{"formula": "Ti2Ru2CoCuAl2", "sg": "I-4", "xc": "SOGGA", "V/N [A^3/atom]": 13.1}
{"formula": "triclinic Cd2SnPbP3Bi", "sg": "P1", "xc": "r2SCAN", "density [g/cm^3]": 6.117, "mean nearest-neighbour distance [Å]": 2.606, "lattice constant a [Å]": 6.093, "lattice parameter b [Å]": 6.228, "unit-cell edge length c [Å]": 7.470, "⟨d_NN⟩ (Bi site, 4-fold coordination) [Å]": 2.891}
{"formula": "rhombohedral Ti2MoCo6Ni3", "sg": "R3m", "xc": "r2SCAN", "density of states N(E) averaged over approximately E_F ± 0.4 eV [states/eV per atom]": 0.853, "G_VRH [GPa]": 123.6, "E_Hill [GPa]": 317.5, "single-crystal elastic constant C11 [GPa]": 420.2, "single-crystal elastic constant C12 [GPa]": 167.3, "single-crystal elastic constant C13 [GPa]": 142.0}
{"formula": "tetragonal Co3Ni4", "sg": "I4/mmm", "case": "uniaxial [001] strain of +0.8%", "xc": "PET-OMat-S (machine-learned potential)", "V/N [A^3/atom]": 10.8}
{"formula": "LiCa2AgCl6", "sg": "R3", "case": "at 1.5 GPa", "xc": "PBEsol", "absorption edge at α = 10 μm⁻¹ [eV]": 4.975, "optical reflectivity at a wavelength of 589 nm [%]": 10.33, "real refractive index (589 nm)": 1.947, "k (589 nm)": 0.000, "real refractive index (193 nm)": 2.500, "k (193 nm)": 0.729}
{"formula": "tetragonal Cs2HI", "sg": "P4/mbm", "case": "(001)-plane biaxial strain: -0.5%", "xc": "r2SCAN", "remark": "without LO-TO splitting", "highest optical phonon frequency at Γ [cm-1]": 608}
{"formula": "H4FeO2Br2", "sg": "C2/m", "case": "spins up-up-down-down", "xc": "PBEsol", "density of states N(E) averaged over approximately E_F ± 0.4 eV [states/eV per atom]": 0.321, "maximum local spin moment [μB]": 3.496, "relative energy ΔE (FM start = 0) [meV per Fe atom]": 0.06}
{"formula": "monoclinic VNi2Ga", "sg": "P21/m", "xc": "PBEsol", "density of states N(E) averaged over approximately E_F ± 0.2 eV [states/eV per atom]": 0.787}